DFT results

Ir(acac)3 on the H-covered Ir(211) surface (H coverage 5.5 nm⁻²), 1.82 nm² cell, acac: acetylacetonate by r²SCAN+rVV10//rev-vdW-DF2 (remark: the same calculation in rev-vdW-DF2 missed its lab check on clean surfaces) => adsorption energy (negative if bound) -2.72 eV, change in adsorption energy from the clean surface (positive if weaker) 1.26 eV
amorphous InGaZnO4 (cooled at 3 K/ps), O atom (bonded to 2 In and 1 Ga; 3.77 Å from the defect) at an O vacancy with one H 4.4 Å away (charge +1; as H on metal; the missing O was bonded to 2 Ga and 1 Zn; the metals nearest to the vacant site are Ga at 1.8 Å, Ga at 2.0 Å, Zn at 2.7 Å, Zn at 2.9 Å and Zn at 3.2 Å) by DFT (r2SCAN) (remark: such values missed their lab check; a learned potential made the glass) => quadrupole coupling C_Q of ¹⁷O 5.74 MHz, field-gradient asymmetry η 0.16